Computed values

PBEsol predicts that LiAg₄Cu (#38) (remark: doubtful: the cell and its end members may not have kept one structure) has a mixing energy relative to Ag₅Cu and Li₅Cu in the Amm2 structure of -67.77 meV per atom.